Calculated properties

1. clean amorphous InGaZnO4 surface, N atom (bonded to 2 C and Sn) of intact adsorbed Sn(NMe2)4, coverage 0.86 per nm²: HSE06 ΔSCF on r2SCAN+rVV10 geometries (remark: not checked against measurements; one small patch, and a learned potential made the glass) N 1s binding energy shift with respect to N bound to 2 C and one Sn in gas-phase TDMASn 0.29 eV
2. the gas-phase reaction Ru(CO)4(SMe2) → Ru(CO)3(SMe2) + CO: r2SCAN-D4//PBE0-D3(BJ) (remark: this method missed its lab check) bond dissociation enthalpy, ΔH_298 132.7 kJ/mol
3. Cu2O(100) with a bridging OH density of 5.6 nm⁻², as a model of the native oxide on Cu, dicarbonyl(methylcyclopentadienyl)(nitrosyl)molybdenum adsorbed, 1.43 nm² cell: rev-vdW-DF2//r2SCAN+rVV10 (remark: not checked against measurements) molecular E_ads, negative for exothermic adsorption -0.72 eV
4. monoclinic (P21/c) ZrO2 with Ga on 6.25% of the cation sites and compensating vacancies on 1.56% of the O sites, clamped to the polar phase's (001) plane at -3% biaxial strain, in its own lowest orientation, one quasi-random Zr30Ga2O63 cell: r2SCAN+rVV10 (remark: not checked against measurements) mean static relative permittivity at constant strain 18.7, static κ normal to the film at fixed strain, long axis out-of-plane, 2-fold axis in-plane 16.2, average high-frequency dielectric constant ε∞ 4.86, lowest principal static κ at fixed strain 15.8, median principal value of the static relative permittivity tensor, constant strain 19.4, largest eigenvalue of the static dielectric tensor at fixed strain 20.9
5. proton bound to O at the 180° domain wall on (100) in tetragonal PbTiO3, with a and b clamped to SrTiO3, charge +1, defect at (0.5, 0, 0.5) of the non-polar parent's cell, one defect per 65 Å² of wall, wall moving held flat: r2SCAN+rVV10 (remark: not checked against measurements; uncorrected for its images' field, which can attract the wall) energy barrier for the domain wall to step through the defect in the easier direction 0.450 eV, energy barrier for the domain wall to step through the defect in the harder direction 0.450 eV, ΔE_barrier for the DW to pass the defect, overall, easier direction 0.554 eV, overall migration barrier of the domain wall past the defect in the harder direction 0.555 eV
6. decomposition step of surface-bound cyclic CH2CH2CH2CH2CH2CH2 to cyclic CH2CH2CH2CH2CH2CH plus adsorbed H on Ru(10-15): r2SCAN+rVV10//rev-vdW-DF2 (remark: the same calculation in rev-vdW-DF2 missed its lab check) activation barrier relative to the adsorbed reactant 0.38 eV, transition-state energy referenced to the vapour-phase reactant -0.68 eV
7. 4-cation-layer free-standing (001) slab of α-PbO2-structured TiO2 (Pbcn), indexed on a 4.5 × 5.5 × 4.9 Å cell, bare: r2SCAN+rVV10 (remark: not checked against measurements) effective coordination number in cation layer 1 from the surface, averaged over both faces 4.2, effective coordination number in cation layer 2 from the surface, averaged over both faces 5.4
8. Cr adatom on freestanding h-BN monolayer with one missing hexagonal ring (six atoms): r2SCAN+rVV10 (remark: this method missed its lab check) depth of the deepest binding site below the free-atom energy (positive if bound) 4.61 eV, adsorption energy at the most stable site relative to bulk Cr, negative if more stable than the bulk -0.87 eV, energy relative to an adatom on the pristine sheet at its deepest site -4.36 eV
9. a-In–Ga–Zn–O with cation ratio In:Ga:Zn = 5:1:6, O atom (bonded to 3 In and 1 Zn; 3.76 Å from the defect) at interstitial H (charge -1; as a hydroxyl; nearest metals Zn at 2.4 Å, In at 2.6 Å, In at 2.8 Å, In at 2.9 Å and In at 3.1 Å): LAK on r2SCAN geometries (remark: such values missed their lab check; a learned potential made the glass; metals trap two of the electrons, and in HSE06 such forms are almost never as stable as charge +1; includes a lasting rearrangement of the glass) ¹⁷O quadrupole coupling constant (C_Q) 2.61 MHz
10. Si substituting for Mo at the (114)[1-10] symmetric tilt grain boundary in C11b MoSi2, one antisite atom per 0.81 nm²: RPBE (remark: not checked against measurements; the fracture surfaces are metastable) embrittling potency per antisite atom in the Rice-Wang model, in the sign convention negative = embrittler and positive = cohesion enhancer, for the most stable site on either fracture surface -3.30 eV
11. alpha-Al2O3 (space group R-3c), interstitial O, in its lowest form at each charge: HSE06 hybrid DFT (remark: the supercell may bias an open shell's anisotropy; not checked against measurements) slope of defect formation energy vs. (001) biaxial tensile strain, charge state +1, Fermi level at VBM -176 meV/%, strain sensitivity of the defect formation energy under [100] uniaxial tensile stress, signed minimum over orientations (q = +1, Fermi level at VBM) -111 meV/%, maximum strain derivative of the defect formation energy over orientations, uniaxial tension along [100], charge state +1, Fermi level at the VBM -37 meV/%
12. aqueous Ge-H bond hydrolysis in GeH(GeH3)2-H (a Ge model cluster), 2 further explicit waters, in pure water, direct path with no adduct: ωB97M-V/C-PCM//B3LYP-D4 (remark: this method missed its lab check; the change with temperature is unreliable; ωB97M-V's barriers for Ge and SiGe are far above those from measured etch rates) log10(k_Eyring/s⁻¹) per bond at 80 °C in pure water -27.3, log10(k_Eyring/s⁻¹) per bond at 160 °C in pure water -21.4
13. H-transfer step from adsorbed CH3CH2O to the Rh(111) surface, CH3CH2O* → CH3CHO* + H*: harmonic transition-state theory on optB88-vdW//rev-vdW-DF2 (remark: the same calculation in rev-vdW-DF2 missed its lab check on barriers) log10 k_fwd (s⁻¹) at 200 °C 7.1, log10 k_fwd (s⁻¹) at 300 °C 8.1, log10 k_fwd (s⁻¹) at 400 °C 8.8, log10 of the site-normalized backward rate constant in s⁻¹ at unit coverages, 300 °C 6.7
14. clean NiAl(110) surface, surface Al atom (bonded to 8 Ni and 6 Al, and to N of the adsorbate; 2.0 Å below the adsorbate-free surface's top heavy atom) beside adsorbed atomic N, coverage 1.08 per nm²: r2SCAN ΔSCF on r2SCAN+rVV10 geometries (remark: its lab check passed, but had no case like this; a bond of the surface opens) Al 2p3/2 relative binding energy (substrate line set to zero) 0.43 eV, initial-state term of ΔEB(Al 2p3/2) relative to the substrate line 0.41 eV, final-state component of the Al 2p3/2 CLS (referenced to the substrate line) 0.02 eV
15. aqueous [Ni(C2H4NO2)2(H2O)2], octahedral, triplet, ligand bound by 2 amine N and 2 carboxyl O; ligand, in any protonation state: glycinate: ωB97M-V/SMD//B3LYP-D4 with no outer waters Ni–O(carboxy) WBI 0.18, Wiberg index of the nickel–amine nitrogen bond 0.21, Wiberg bond order between Ni and coordinated water 0.13
16. amorphous AlN, one He atom, at one cell's lowest site, centred 2.28 Å from the nearest atom of the undisturbed glass, closest contact He to Al 2.32 Å: r2SCAN on r2SCAN+rVV10 geometries (remark: not checked against measurements; a learned potential made the glass) solution energy (relative to the free gas, negative if bound) 0.65 eV
17. Zn replacing one Ge atom in isolated 1L puckered GeS: r2SCAN+rVV10 thermodynamically stable charge state with the Fermi level at mid-gap 0.00 e
18. Ag + Ba system (two neutral atoms in free space), lowest electronic state found, classical scattering by the repulsive part of the potential, Ba striking Ag at rest, by laboratory energy: scalar-relativistic r2SCAN (remark: not checked against measurements) nuclear stopping cross section at 227 eV 605 eV Å², nuclear stopping cross section at 682 eV 1190 eV Å², nuclear stopping cross section at 2273 eV 2300 eV Å², nuclear stopping cross section at 6819 eV 3720 eV Å²
19. the gas-phase dissociative ionization e⁻ + ZrF4(NMe3) → ZrF3(NMe3) + F⁺ + 2 e⁻: PBE0-D3(BJ)//ωB97X-D3(BJ) (remark: not checked against measurements) thermochemical threshold at 0 K 24.04 eV
20. 4H-silicon carbide, interstitial O atom, net spin 1 μB at charge -1 and 0 μB at charge -2, in a metastable form at charge -1: r2SCAN meta-GGA (remark: one charge is never the lowest (negative U); this method missed its lab check) ε(−/2−) − Ev 0.62 eV, Ec − ε(−/2−) 1.99 eV
21. Si(100) slab with HCl uptake of 3.4 molecules per square nanometre, built from the bare p(2×2) surface with buckled dimers, reaction HCl(g) → HCl(surface, split or whole), 1.18 nm² cell: r2SCAN+rVV10 (remark: this method missed its lab check on metals) integral reaction energy at this coverage, averaged from zero coverage -3.00 eV, average reaction energy from 1.7 per nm² to this coverage -3.04 eV
22. gas-phase dissociation BMe2(CH2tBu) → BMe2 + CH2tBu: r2SCAN-D4//ωB97X-D3(BJ) (remark: not checked against measurements) energy required to break the bond at T = 0 K 3.87 eV
23. prereaction complex for MoO2Br2(g) + Si(OH)(OSiH3)3(g) → MoO2(OH)Br(g) + SiBr(OSiH3)3(g), singlet; second reactant: a molecular model of a lone silanol; surface modeled: silica: ωB97X-D3(BJ) Mo–Br distance (bond broken in the reaction) 2.44 Å, bond order (Mayer) of the Mo–Br bond broken on going from reactants to products 0.93, Si–O distance (bond broken in the reaction) 1.67 Å, bond order (Mayer) of the Si–O bond broken on going from reactants to products 1.03, Mo–O distance (bond formed in the reaction) 2.37 Å, MBO of the Mo–O bond that forms in the reaction 0.21
24. Sc-doped polar orthorhombic ZrO2 (Pca2₁) with Sc on 6.25% of cation sites and charge-compensating vacancies on 1.56% of O sites, (111) film at +1% biaxial strain, one quasi-random Zr30Sc2O63 cell, single domain, axis 1 the long one and 3 along the polarization as counted from fluorite: DFT (PBEsol) (remark: not checked against measurements) elastic modulus C44 72 GPa, elastic modulus C55 68 GPa, elastic modulus C66 102 GPa